Computed values

Q: What does r2SCAN+rVV10 give for Hg<sub>4</sub>CdAs<sub>2</sub>I<sub>4</sub> (P2<sub>1</sub>)?
A: The ΔH<sub>f</sub> is -0.32 eV atom⁻¹.

Task: estimate the r2SCAN+rVV10 result for CsRbAu<sub>2</sub>ZrTe<sub>4</sub> (P2).
Answer: absolute value of the nuclear quadrupole coupling constant of rubidium 5.13 MHz, Rb NQR frequency ν<sub>NQR</sub> (highest line) 2.59 MHz, electric field gradient V<sub>zz</sub> at Zr 1.27 ×10²¹ V/m², η of the EFG at Zr 0.04, absolute value of the nuclear quadrupole coupling constant of zirconium 5.42 MHz and Zr NQR frequency ν<sub>NQR</sub> (highest line) 1.63 MHz

Q: What does r2SCAN+rVV10 give for C4H7ClN2Na2O4S (Imma)?
A: The average atomic basin volume of sodium from Bader analysis is 8.4 Å^3, the average atomic basin volume of carbon from Bader analysis is 7.3 Å^3, the average atomic basin volume of oxygen from Bader analysis is 18.8 Å^3, the average atomic basin volume of nitrogen from Bader analysis is 13.0 Å^3, the average atomic basin volume of hydrogen from Bader analysis is 3.0 Å^3 and the average atomic basin volume of sulfur from Bader analysis is 32.8 Å^3.

Task: estimate the r²SCAN result for MnAu<sub>3</sub>Zn (P2<sub>1</sub>/m).
Answer: ΔH<sub>f</sub> -0.25 eV atom⁻¹

Q: What does r²SCAN give for Sc<sub>3</sub>Mg<sub>2</sub>Ru (Cmmm)?
A: The 3d-projected electron count per Sc site in the occupied bands is 2.0, the centroid of the occupied Sc 3d PDOS (E<sub>F</sub> = 0) is -1.46 eV, the 4d-projected electron count per Ru site in the occupied bands is 7.6 and the centroid of the occupied Ru 4d PDOS (E<sub>F</sub> = 0) is -2.16 eV.

Q: What does r²SCAN give for CoPd<sub>12</sub>Au<sub>3</sub> (P4/mmm)?
A: The J<sub>s</sub> is 0.26 T and the Fermi-level spin polarization is -46 %.

Q: What does r²SCAN give for WPt<sub>9</sub>Al<sub>2</sub> (P4/mmm)?
A: The elastic stiffness C11 is 358 GPa, the elastic stiffness C12 is 207 GPa, the elastic stiffness C13 is 205 GPa, the elastic stiffness C33 is 349 GPa, the elastic stiffness C44 is 115 GPa and the elastic stiffness C66 is 128 GPa.

Q: What does r2SCAN+U give for TlPu<sub>2</sub>Br<sub>6</sub> (P-31m)?
A: The net magnetization is 1.22 Bohr magnetons per atom.

Task: estimate the r²SCAN result for LiAcUO<sub>5</sub> (C2/c).
Answer: average atomic basin volume of lithium from Bader analysis 3.2 Å^3, average atomic basin volume of actinium from Bader analysis 22.8 Å^3, average atomic basin volume of uranium from Bader analysis 14.1 Å^3 and average atomic basin volume of oxygen from Bader analysis 16.0 Å^3

Q: What does r²SCAN give for V<sub>3</sub>MnRu<sub>4</sub> (Pmmm)?
A: The (ρλ)_max (worst transport axis) is 43.4 ×10⁻¹⁶ Ω m².

Q: What does r²SCAN give for Y2Ti2GeSi (P4mm)?
A: The net magnetization is 0.00 Bohr magnetons per atom.

Q: What does r²SCAN give for FePt<sub>3</sub> (P6<sub>3</sub>/mmc) (remark: metallic, and in good metals electrons carry most of the heat)?
A: The B/G ratio is 3.33, the longitudinal wave velocity is 4.35 km s⁻¹, the shear sound velocity is 2.01 km s⁻¹, the Debye sound velocity v<sub>D</sub> is 2.27 km s⁻¹, the θ<sub>D</sub> is 275 K and the κ<sub>ph</sub>,min is 0.77 W/m-K.

Task: estimate the r²SCAN result for MnNi<sub>3</sub>Ge<sub>2</sub> (P6<sub>3</sub>/mmc).
Answer: largest sphere-integrated spin magnetic moment 3.85 μB

Q: What does r²SCAN give for Ag<sub>4</sub>In<sub>3</sub> (I4/mmm)?
A: The volume-normalised absorption cross-section of a small spherical particle in water over 400–700 nm is 9.0 μm²/μm³ and the volume-normalised absorption cross-section of a small spherical particle in water over 700–1350 nm is 2.5 μm²/μm³.

Task: estimate the r2SCAN+U result for TlPbUBr<sub>6</sub> (P-31c).
Answer: mean Bader charge on thallium atoms 0.75 e, mean Bader charge on lead atoms 1.22 e, mean Bader charge on uranium atoms 2.02 e and mean Bader charge on bromine atoms -0.66 e

Task: estimate the r2SCAN+rVV10 result for C<sub>11</sub>H<sub>14</sub>O<sub>3</sub>S<sub>2</sub> (P2<sub>1</sub>).
Answer: B/G ratio 3.07, longitudinal wave velocity 3.35 km s⁻¹, shear sound velocity 1.60 km s⁻¹, Debye sound velocity v<sub>D</sub> 1.79 km s⁻¹, θ<sub>D</sub> 250 K and κ<sub>ph</sub>,min 0.80 W/m-K

Q: What does r²SCAN give for Sc2Se3 (P-31c)?
A: The volume is 24.7 Å^3/atom.

Q: What does r²SCAN give for EuCu5In (R-3m)?
A: The Cu–Cu nearest-neighbor distance is 2.49 Å, the first-neighbor distance r(Cu–In) is 2.66 Å and the first-neighbor distance r(Eu–Cu) is 2.91 Å.

Task: estimate the r²SCAN result for PdAs2O6 (Pmna).
Answer: m<sub>e</sub>* 2.30 m_0

Task: estimate the r²SCAN result for La2Au4Sn3Ge (P-4m2).
Answer: (ρλ)_max (worst transport axis) 32.1 ×10⁻¹⁶ Ω m²

Task: estimate the r²SCAN result for Ru2TaGe (I4/mmm).
Answer: J<sub>s</sub> 0.18 T and Fermi-level spin polarization 84 %

Q: What does r2SCAN + spin-orbit coupling give for Cs<sub>5</sub>AsS<sub>4</sub>Br<sub>2</sub> (Amm2)?
A: The spin splitting of the valence band is 3 meV and the conduction-band spin splitting is 1 meV.

Task: estimate the r²SCAN result for MnRhZn<sub>6</sub> (P-6m2).
Answer: free-carrier plasma energy without interband screening 4.86 eV, minimum principal-axis bare plasma energy ħω_p,min 4.39 eV, lowest plasmon excitation energy 14.01 eV, absorptance averaged over the solar spectrum in the opaque limit 40 %, daylight transmission at 10 nm thickness 29 % and hyperbolic window width 0.00 eV

Q: What does r2SCAN+U+rVV10 give for FeSn<sub>2</sub>O<sub>2</sub>Cl<sub>2</sub> (C2/m)?
A: The hull distance is 0.0 meV atom⁻¹, the density is 4.84 g cm⁻³ and the ΔE<sub>f</sub> with SOC is -1.391 eV atom⁻¹.

Task: estimate the r²SCAN result for Zr6MnSb2 (P-62m).
Answer: DOS at E<sub>F</sub> with SOC 0.57 per eV per atom

Q: What does r²SCAN give for the 193Ir Mössbauer spectrum of ThIr<sub>3</sub>B<sub>2</sub> (P6/mmm)?
A: The Ir isomer shift δ (vs. Ir metal) is 0.09 mm/s.

Q: What does r2SCAN+rVV10 give for K<sub>3</sub>YBi<sub>2</sub>S<sub>6</sub> (C2/m)?
A: The electron m* (∥ a) is 0.42 m_0, the m<sub>e</sub>*[010] is 0.43 m_0 and the out-of-plane (⊥ ab) electron effective mass m* is 15 m_0.

Task: estimate the r2SCAN + spin-orbit coupling result for BaCu<sub>2</sub>SnS<sub>4</sub> (P3<sub>1</sub>21).
Answer: spin splitting of the valence band 33 meV, spin-splitting coefficient α<sub>VB</sub> 0.33 eV Å and conduction-band spin splitting 0.00 meV

Task: estimate the r2SCAN+U shifted to the HSE06 gap result for CdNiRhF<sub>6</sub> (P-31c).
Answer: real part of the refractive index at 589 nm with the electric field perpendicular to c 1.66 and refractive index along the c axis at 589 nm 1.62

Task: estimate the r²SCAN result for CaRhZn<sub>11</sub> (C2/m).
Answer: reflectivity for light of wavelength 450 nm 61 %, reflectivity for light of wavelength 550 nm 65 %, reflectivity for light of wavelength 633 nm 69 % and reflectivity for light of wavelength 650 nm 70 %

Task: estimate the r2SCAN+rVV10 result for Cs2Cu2TiSe4 (P42/mcm).
Answer: mean Bader charge on cesium atoms 0.78 e, mean Bader charge on copper atoms 0.35 e, mean Bader charge on titanium atoms 1.61 e and mean Bader charge on selenium atoms -0.97 e

Q: What does r²SCAN give for La<sub>2</sub>Ni<sub>4</sub>CuAs<sub>3</sub> (P-4m2)?
A: The (ρλ)_max (worst transport axis) is 57.6 ×10⁻¹⁶ Ω m².